Relaxed structures from a DFT study of these cases:
- a 2-atom Zn cluster on bare NiAl(110)
- a single Zn adatom on bare NiAl(110)
- a 3-atom Zn cluster on bare NiAl(110)
- a 4-atom Zn cluster on bare NiAl(110)
- a 5-atom Zn cluster on bare NiAl(110)
- a 6-atom Zn cluster on bare NiAl(110)

They can include metastable forms and reference structures, such as a clean host or a free molecule. Learned potentials proposed many of the starting structures, and made any amorphous part.

A slab (Al32Ni32Zn5), relaxed in RPBE with the first 32 atoms held:
69
Lattice="11.4299 0 0 -5.7149 8.0822 0 0 0 24.6" pbc="T T F"
Al 1.429 0 2
Al 4.286 0 2
Al 7.144 0 2
Al 10.001 0 2
Ni 0 2.021 2
Ni 2.858 2.021 2
Ni 5.715 2.021 2
Ni 8.572 2.021 2
Al -1.429 4.041 2
Al 1.429 4.041 2
Al 4.286 4.041 2
Al 7.144 4.041 2
Ni -2.858 6.062 2
Ni 0 6.062 2
Ni 2.858 6.062 2
Ni 5.715 6.062 2
Ni 0 0 4.021
Ni 2.858 0 4.021
Ni 5.715 0 4.021
Ni 8.572 0 4.021
Al -1.429 2.021 4.021
Al 1.429 2.021 4.021
Al 4.286 2.021 4.021
Al 7.144 2.021 4.021
Ni -2.858 4.041 4.021
Ni 0 4.041 4.021
Ni 2.858 4.041 4.021
Ni 5.715 4.041 4.021
Al -4.286 6.062 4.021
Al -1.429 6.062 4.021
Al 1.429 6.062 4.021
Al 4.286 6.062 4.021
Al 1.459 0.015 6.1
Al 4.315 0.011 6.081
Al 7.114 0.011 6.081
Al 9.972 0.015 6.101
Ni 0 2.021 6.108
Ni 2.9 2.041 6.092
Ni 5.715 2.049 6.078
Ni 8.531 2.041 6.094
Al -1.42 4.04 6.139
Al 1.42 4.04 6.138
Ni -2.82 6.07 6.085
Ni 0 6.052 6.089
Ni 2.82 6.071 6.085
Ni 5.716 6.103 6.116
Al 4.305 4.072 6.152
Al 7.125 4.071 6.152
Ni 0.001 0.027 8.056
Ni 2.964 0.033 8.093
Ni 5.714 0.032 8.083
Ni 8.464 0.033 8.092
Ni -2.847 4.064 8.109
Ni 2.848 4.066 8.109
Al 1.487 2.022 8.199
Al 9.943 2.02 8.205
Ni 0 4.02 8.247
Al -4.213 6.093 8.199
Al 4.214 6.095 8.198
Al 4.32 2.078 8.304
Al 7.109 2.078 8.303
Ni 5.715 4.144 8.27
Al -1.398 6.071 8.303
Al 1.397 6.071 8.302
Zn 1.973 0.012 10.254
Zn 3.698 8.074 10.27
Zn 0.008 2.712 10.387
Zn 5.709 6.137 10.432
Zn -0.02 0.464 11.681

A slab (Al32Ni32Zn6), relaxed in r2SCAN+rVV10 with the first 32 atoms held:
70
Lattice="11.4299 0 0 -5.7149 8.0822 0 0 0 24.6" pbc="T T F"
Al 1.429 0 2
Al 4.286 0 2
Al 7.144 0 2
Al 10.001 0 2
Ni 0 2.021 2
Ni 2.858 2.021 2
Ni 5.715 2.021 2
Ni 8.572 2.021 2
Al -1.429 4.041 2
Al 1.429 4.041 2
Al 4.286 4.041 2
Al 7.144 4.041 2
Ni -2.858 6.062 2
Ni 0 6.062 2
Ni 2.858 6.062 2
Ni 5.715 6.062 2
Ni 0 0 4.021
Ni 2.858 0 4.021
Ni 5.715 0 4.021
Ni 8.572 0 4.021
Al -1.429 2.021 4.021
Al 1.429 2.021 4.021
Al 4.286 2.021 4.021
Al 7.144 2.021 4.021
Ni -2.858 4.041 4.021
Ni 0 4.041 4.021
Ni 2.858 4.041 4.021
Ni 5.715 4.041 4.021
Al -4.286 6.062 4.021
Al -1.429 6.062 4.021
Al 1.429 6.062 4.021
Al 4.286 6.062 4.021
Al 1.394 0 5.993
Al 4.322 0.001 5.993
Ni -0.032 2.022 6.029
Ni 2.857 2.026 6.044
Ni 5.747 2.022 6.029
Ni 8.574 2.013 6.044
Al -1.424 4.039 6.02
Al 7.138 4.037 6.02
Ni 2.857 6.037 6.048
Ni -2.856 6.068 6.012
Al 1.434 8.065 6.042
Al 4.28 8.063 6.042
Al 1.431 4.038 6.069
Al 4.283 4.037 6.07
Ni 0.012 6.048 6.065
Ni 5.702 6.046 6.068
Ni -2.858 8.074 7.824
Ni 8.572 3.975 7.938
Al 1.358 2.025 8.043
Al 4.359 2.026 8.048
Ni -0.058 4.03 8.021
Ni 5.768 4.034 8.016
Ni 2.857 8.032 7.96
Ni -0.001 8.065 8.005
Ni 5.718 8.061 8.005
Al 9.99 1.942 8.149
Ni 2.856 3.989 8.083
Al -4.277 6.078 8.081
Al -1.436 6.079 8.078
Al 7.151 1.945 8.156
Al 1.428 6.037 8.165
Al 4.284 6.035 8.17
Zn 1.539 0.065 9.942
Zn 4.168 0.073 9.946
Zn -1.522 4.171 9.957
Zn 7.222 4.189 9.954
Zn 2.861 2.473 10.098
Zn -2.864 6.143 10.755

A slab (Al32Ni32Zn6), relaxed in r2SCAN+rVV10 with the first 32 atoms held:
70
Lattice="11.4299 0 0 -5.7149 8.0822 0 0 0 24.6" pbc="T T F"
Al 1.429 0 2
Al 4.286 0 2
Al 7.144 0 2
Al 10.001 0 2
Ni 0 2.021 2
Ni 2.858 2.021 2
Ni 5.715 2.021 2
Ni 8.572 2.021 2
Al -1.429 4.041 2
Al 1.429 4.041 2
Al 4.286 4.041 2
Al 7.144 4.041 2
Ni -2.858 6.062 2
Ni 0 6.062 2
Ni 2.858 6.062 2
Ni 5.715 6.062 2
Ni 0 0 4.021
Ni 2.858 0 4.021
Ni 5.715 0 4.021
Ni 8.572 0 4.021
Al -1.429 2.021 4.021
Al 1.429 2.021 4.021
Al 4.286 2.021 4.021
Al 7.144 2.021 4.021
Ni -2.858 4.041 4.021
Ni 0 4.041 4.021
Ni 2.858 4.041 4.021
Ni 5.715 4.041 4.021
Al -4.286 6.062 4.021
Al -1.429 6.062 4.021
Al 1.429 6.062 4.021
Al 4.286 6.062 4.021
Al 1.418 0.007 6.042
Al 4.274 0.001 6
Ni 0.024 2.038 6.02
Ni 2.878 2.038 6.031
Ni 5.695 2.021 6.025
Ni 8.553 2.021 5.978
Al -1.448 4.056 5.99
Al 1.448 4.06 6.038
Al 7.135 4.056 6.042
Ni 5.715 6.072 6.049
Al 1.444 8.074 6.044
Al 10.007 0.004 6.055
Al 4.3 4.056 6.062
Ni -2.873 6.069 6.057
Ni -0.003 6.064 6.05
Ni 2.878 6.066 6.057
Ni 2.893 0.013 7.936
Ni 5.654 0.007 7.942
Al 9.97 2.035 7.931
Ni -0.059 4.112 7.926
Ni 0.009 0.046 8.048
Al 1.487 1.994 8.05
Al 7.125 2.03 7.981
Ni -2.819 4.114 8.001
Ni 2.861 4.056 8.028
Ni 5.747 4.072 8.043
Ni 8.597 0.021 8.061
Al -4.301 6.125 8.149
Al 1.438 6.084 8.125
Al 4.307 2.051 8.165
Al -1.427 6.126 8.168
Al 4.3 6.066 8.164
Zn 6.937 0.118 9.898
Zn 7.27 3.796 9.949
Zn 1.284 3.876 9.891
Zn -1.373 3.837 10.01
Zn -0.094 1.556 10.099
Zn 8.763 1.688 10.328

A slab (Al32Ni32Zn6), relaxed in r2SCAN+rVV10 with the first 32 atoms held:
70
Lattice="11.4299 0 0 -5.7149 8.0822 0 0 0 24.6" pbc="T T F"
Al 1.429 0 2
Al 4.286 0 2
Al 7.144 0 2
Al 10.001 0 2
Ni 0 2.021 2
Ni 2.858 2.021 2
Ni 5.715 2.021 2
Ni 8.572 2.021 2
Al -1.429 4.041 2
Al 1.429 4.041 2
Al 4.286 4.041 2
Al 7.144 4.041 2
Ni -2.858 6.062 2
Ni 0 6.062 2
Ni 2.858 6.062 2
Ni 5.715 6.062 2
Ni 0 0 4.021
Ni 2.858 0 4.021
Ni 5.715 0 4.021
Ni 8.572 0 4.021
Al -1.429 2.021 4.021
Al 1.429 2.021 4.021
Al 4.286 2.021 4.021
Al 7.144 2.021 4.021
Ni -2.858 4.041 4.021
Ni 0 4.041 4.021
Ni 2.858 4.041 4.021
Ni 5.715 4.041 4.021
Al -4.286 6.062 4.021
Al -1.429 6.062 4.021
Al 1.429 6.062 4.021
Al 4.286 6.062 4.021
Ni 5.69 2.021 5.936
Ni 0.021 2.021 6.025
Ni 2.84 2.021 6.018
Al 1.444 4.044 6.04
Al 7.158 4.048 6.043
Al 4.276 4.059 6.014
Ni 0.003 6.042 6.043
Ni -2.861 6.051 6.037
Ni 2.854 6.072 6.037
Ni 5.718 6.081 6.043
Al -4.271 8.079 6.04
Al -1.439 8.064 6.014
Al 1.442 8.075 6.043
Al 9.991 0.008 6.067
Ni 8.585 2.02 6.058
Al -1.44 4.032 6.068
Ni 0.049 0.011 7.948
Al 7.016 2.02 7.93
Ni 0.049 4.029 7.948
Ni 5.681 4.125 7.946
Ni -0.034 7.996 7.946
Al 4.28 2.021 7.969
Ni 2.895 4.06 8.01
Ni -2.819 8.063 8.01
Ni 8.554 0.059 8.103
Al -1.345 2.02 8.096
Ni 8.554 3.981 8.108
Al -1.445 5.991 8.138
Al 4.27 6.132 8.138
Al 1.479 2.02 8.16
Al 1.45 6.02 8.159
Al -4.266 6.104 8.159
Zn 4.36 0.284 9.953
Zn 4.357 3.76 9.953
Zn 6.978 4.08 9.994
Zn 1.269 8.053 9.991
Zn 8.443 2.03 10.066
Zn 5.899 2.023 10.955

A slab (Al32Ni32Zn6), relaxed in RPBE with the first 32 atoms held:
70
Lattice="11.4299 0 0 -5.7149 8.0822 0 0 0 24.6" pbc="T T F"
Al 1.429 0 2
Al 4.286 0 2
Al 7.144 0 2
Al 10.001 0 2
Ni 0 2.021 2
Ni 2.858 2.021 2
Ni 5.715 2.021 2
Ni 8.572 2.021 2
Al -1.429 4.041 2
Al 1.429 4.041 2
Al 4.286 4.041 2
Al 7.144 4.041 2
Ni -2.858 6.062 2
Ni 0 6.062 2
Ni 2.858 6.062 2
Ni 5.715 6.062 2
Ni 0 0 4.021
Ni 2.858 0 4.021
Ni 5.715 0 4.021
Ni 8.572 0 4.021
Al -1.429 2.021 4.021
Al 1.429 2.021 4.021
Al 4.286 2.021 4.021
Al 7.144 2.021 4.021
Ni -2.858 4.041 4.021
Ni 0 4.041 4.021
Ni 2.858 4.041 4.021
Ni 5.715 4.041 4.021
Al -4.286 6.062 4.021
Al -1.429 6.062 4.021
Al 1.429 6.062 4.021
Al 4.286 6.062 4.021
Ni 8.567 2.017 6.028
Al 1.42 0.003 6.12
Ni 0.005 2.026 6.095
Ni 2.871 2.03 6.097
Ni 5.7 2.02 6.088
Al 1.442 4.046 6.124
Al -1.449 4.051 6.092
Al 7.141 4.052 6.135
Ni -2.869 6.069 6.114
Ni -0.003 6.054 6.115
Ni 2.874 6.052 6.109
Ni 5.715 6.061 6.104
Al -1.431 8.081 6.096
Al 1.436 8.07 6.109
Al 4.291 8.074 6.132
Al 4.297 4.045 6.152
Ni 2.888 0.013 8.091
Ni 5.699 0.009 8.124
Al 7.148 2.028 8.104
Al 9.951 2.013 8.11
Ni -0.047 4.083 8.106
Ni -0.005 0.022 8.202
Al 1.455 1.99 8.195
Ni 2.857 4.04 8.201
Ni -2.824 4.088 8.205
Ni 5.74 4.06 8.213
Al 1.436 6.076 8.247
Ni 2.858 8.075 8.168
Al 4.302 2.035 8.322
Al -4.293 6.113 8.278
Al -1.428 6.122 8.303
Al 4.293 6.057 8.309
Zn 6.981 0.18 10.191
Zn 7.2 3.773 10.231
Zn 1.326 3.887 10.175
Zn -1.347 3.83 10.292
Zn -0.182 1.293 10.376
Zn 8.719 1.752 11.076

A slab (Al32Ni32Zn6), relaxed in RPBE with the first 32 atoms held:
70
Lattice="11.4299 0 0 -5.7149 8.0822 0 0 0 24.6" pbc="T T F"
Al 1.429 0 2
Al 4.286 0 2
Al 7.144 0 2
Al 10.001 0 2
Ni 0 2.021 2
Ni 2.858 2.021 2
Ni 5.715 2.021 2
Ni 8.572 2.021 2
Al -1.429 4.041 2
Al 1.429 4.041 2
Al 4.286 4.041 2
Al 7.144 4.041 2
Ni -2.858 6.062 2
Ni 0 6.062 2
Ni 2.858 6.062 2
Ni 5.715 6.062 2
Ni 0 0 4.021
Ni 2.858 0 4.021
Ni 5.715 0 4.021
Ni 8.572 0 4.021
Al -1.429 2.021 4.021
Al 1.429 2.021 4.021
Al 4.286 2.021 4.021
Al 7.144 2.021 4.021
Ni -2.858 4.041 4.021
Ni 0 4.041 4.021
Ni 2.858 4.041 4.021
Ni 5.715 4.041 4.021
Al -4.286 6.062 4.021
Al -1.429 6.062 4.021
Al 1.429 6.062 4.021
Al 4.286 6.062 4.021
Ni 5.703 2.021 5.996
Al 1.442 0 6.118
Al 9.989 0.006 6.145
Ni 0.013 2.021 6.087
Ni 2.844 2.021 6.084
Ni 8.579 2.02 6.127
Al -1.442 4.035 6.146
Al 1.441 4.041 6.118
Al 7.153 4.048 6.128
Al 4.282 4.057 6.095
Ni 0.003 6.047 6.112
Ni -2.862 6.056 6.102
Ni 2.853 6.068 6.102
Ni 5.718 6.077 6.112
Al -1.433 8.067 6.095
Al 1.438 8.075 6.127
Ni 0.046 0.014 8.099
Al 4.288 2.021 8.095
Al 7.026 2.02 8.082
Ni 0.047 4.027 8.099
Ni 5.682 4.119 8.121
Ni -0.033 8.003 8.121
Al -1.351 2.02 8.233
Ni 2.892 4.056 8.165
Ni -2.823 8.067 8.165
Ni 8.551 0.053 8.271
Al 1.476 2.02 8.314
Ni 8.55 3.987 8.275
Al -1.444 5.99 8.28
Al 1.448 6.021 8.301
Al -4.267 6.103 8.3
Al 4.271 6.133 8.279
Zn 4.31 0.299 10.21
Zn 4.307 3.742 10.211
Zn 8.492 2.029 10.332
Zn 6.982 4.127 10.265
Zn 1.272 8.006 10.262
Zn 5.904 2.023 11.362
